DFT results

r2SCAN on HSE06 geometries predicts that Si$_\text{Y}$ in cubic yttrium(III) oxide (charge +2, spin 1/2, on the Y site with 6 O at a mean 2.28 Å, about C1 symmetry, nucleus: Y with 6 O at 2.19 to 2.43 Å, 2.31 Å from the atom with the most spin) (remark: the isotropic part lacks core polarization) has an isotropic ⁸⁹Y hyperfine coupling a of 5.13 MHz and an axial ⁸⁹Y hyperfine coupling b (A∥ = a + 2b) of 0.22 MHz.